Calculated properties

We ran HSE06 on SrPb2Bi (P4/mmm) (+1.6% biaxial strain in the (110) plane) (remark: doubtful) and found that its density of electronic states g(E) within roughly 0.2 eV on either side of the Fermi level is 0.500 states/eV per atom.
We ran HSE06 on In2S (Cmcm) and found that its density of electronic states g(E) within roughly 0.2 eV on either side of the Fermi level is 0.153 states/eV per atom.
We ran r2SCAN+D3(BJ) on Ta2Al (Cmcm) and found that its density of electronic states g(E) within roughly 0.2 eV on either side of the Fermi level is 0.593 states/eV per atom.
When TiZrCN (R3m) is calculated with rev-vdW-DF2, the density of electronic states g(E) within roughly 0.2 eV on either side of the Fermi level is 0.308 states/eV per atom and the avg. Fermi velocity v_F is 6.518 10⁵ m/s.
We ran HSE06 on Zn4SSe2Te (R3m) and found that its density of electronic states g(E) within roughly 0.2 eV on either side of the Fermi level is 0.127 states/eV per atom.
We ran r2SCAN+SOC on CaAu2Ga3 (P6/mmm) and found that its density of electronic states g(E) within roughly 0.2 eV on either side of the Fermi level is 0.280 states/eV per atom.
When NbNi5 (F-43m) (at 6 gigapascals) is calculated with r2SCAN, the density of electronic states g(E) within roughly 0.2 eV on either side of the Fermi level is 0.690 states/eV per atom.
When SrPb2SnO (P4/mmm) is calculated with LAK (remark: doubtful), the density of electronic states g(E) within roughly 0.2 eV on either side of the Fermi level is 0.214 states/eV per atom.
When LaZnGe2Si (I4mm) is calculated with HSE06, the density of electronic states g(E) within roughly 0.2 eV on either side of the Fermi level is 0.292 states/eV per atom.
When Ti2NbSi2 (P4/mbm) is calculated with PBEsol, the density of electronic states g(E) within roughly 0.2 eV on either side of the Fermi level is 0.463 states/eV per atom, the isotropic shear modulus μ (Hill approximation) is 113.8 GPa, the polycrystalline Young's modulus (Hill) is 279.2 GPa, the elastic tensor component C11 is 353.7 GPa, the elastic tensor component C12 is 98.80 GPa and the elastic tensor component C13 is 104.4 GPa.
When Mo6IrPt (P4/mmm) is calculated with HSE06, the density of electronic states g(E) within roughly 0.2 eV on either side of the Fermi level is 0.704 states/eV per atom.
We ran TPSS on BaMgAu2Sn (I-4m2) and found that its density of electronic states g(E) within roughly 0.2 eV on either side of the Fermi level is 0.526 states/eV per atom.
We ran HISS on RuO2 (P4_2/mnm) and found that its density of electronic states g(E) within roughly 0.2 eV on either side of the Fermi level is 0.108 states/eV per atom.
We ran LDA on C40 VSi2 (-1% isotropic strain within the (11-20) plane) and found that its density of electronic states g(E) within roughly 0.2 eV on either side of the Fermi level is 0.570 states/eV per atom, its E_strain is 3.925 meV per atom and its average in-plane stress (tensile positive) is -5.237 GPa.
When TaNi6In (P-6m2) is calculated with SCAN+rVV10, the density of electronic states g(E) within roughly 0.2 eV on either side of the Fermi level is 0.410 states/eV per atom.
We ran PBEsol on SrMgZnAl2 (Imm2) and found that its density of electronic states g(E) within roughly 0.2 eV on either side of the Fermi level is 0.398 states/eV per atom, its isotropic shear modulus μ (Hill approximation) is 34.30 GPa, its polycrystalline Young's modulus (Hill) is 84.08 GPa, its ħω_p (directional average) is 5.073 eV, its ρ_0λ averaged over transport directions is 15.00 10⁻¹⁶ Ω m² and its Hill-averaged Poisson ratio is 0.226.
When Ti2MnIr2CuGa2 (P-4m2) is calculated with MGGAC, the density of electronic states g(E) within roughly 0.2 eV on either side of the Fermi level is 0.291 states/eV per atom.
When CaHfSb2 (R3m) is calculated with HSE06, the density of electronic states g(E) within roughly 0.2 eV on either side of the Fermi level is 0.192 states/eV per atom and the avg. Fermi velocity v_F is 5.552 10⁵ m/s.
We ran LDA+SOC on TaCu3 (P4/mmm) and found that its density of electronic states g(E) within roughly 0.2 eV on either side of the Fermi level is 0.683 states/eV per atom and its avg. Fermi velocity v_F is 4.609 10⁵ m/s.
When Mo2GeSi3 (P4mm) is calculated with LDA (VWN), the density of electronic states g(E) within roughly 0.2 eV on either side of the Fermi level is 0.101 states/eV per atom.
We ran PBEsol on Y5B (R-3m) (remark: doubtful: the average over energy may be far from the value at the Fermi level itself, and can even change the other way) and found that its density of electronic states g(E) within roughly 0.2 eV on either side of the Fermi level is 1.354 states/eV per atom.
When Y2AgSi (Fm-3m) is calculated with rSCAN, the density of electronic states g(E) within roughly 0.2 eV on either side of the Fermi level is 0.731 states/eV per atom and the avg. Fermi velocity v_F is 3.104 10⁵ m/s.
When CdZrZn2 (P4/mmm) (using the MgZrZn2 cell parameters) is calculated with vdW-DF-cx, the density of electronic states g(E) within roughly 0.2 eV on either side of the Fermi level is 0.431 states/eV per atom and the avg. Fermi velocity v_F is 6.116 10⁵ m/s.
When NbIn3 (I4/mmm) is calculated with r2SCAN+SOC, the density of electronic states g(E) within roughly 0.2 eV on either side of the Fermi level is 0.169 states/eV per atom.
When Au3O (P-31m) is calculated with HSE06, the density of electronic states g(E) within roughly 0.2 eV on either side of the Fermi level is 0.164 states/eV per atom.
We ran WC on CMo2 (P-3m1) (-0.75% isotropic strain within the (10-10) plane) and found that its density of electronic states g(E) within roughly 0.2 eV on either side of the Fermi level is 0.467 states/eV per atom, its avg. Fermi velocity v_F is 6.429 10⁵ m/s, its E_strain is 2.437 meV per atom and its average in-plane stress (tensile positive) is -4.377 GPa.
When HfZnBi (I4/mmm) is calculated with HISS+SOC, the density of electronic states g(E) within roughly 0.2 eV on either side of the Fermi level is 0.359 states/eV per atom.
We ran HSE06 on GaAlNAs (P3m1) (at 6 GPa) and found that its density of electronic states g(E) within roughly 0.2 eV on either side of the Fermi level is 0.090 states/eV per atom.
We ran rev-vdW-DF2 on Nb2S (P4/nmm) and found that its density of electronic states g(E) within roughly 0.2 eV on either side of the Fermi level is 0.648 states/eV per atom.
When SrAuIn2Ge (I4mm) is calculated with PBEsol, the density of electronic states g(E) within roughly 0.2 eV on either side of the Fermi level is 0.261 states/eV per atom.
When BaPdGe3 (I4mm) (at 2 GPa) is calculated with r2SCAN-L, the density of electronic states g(E) within roughly 0.2 eV on either side of the Fermi level is 0.403 states/eV per atom.
When Nb2CrMn (Fm-3m) is calculated with WC, the density of electronic states g(E) within roughly 0.2 eV on either side of the Fermi level is 0.812 states/eV per atom and the avg. Fermi velocity v_F is 3.928 10⁵ m/s.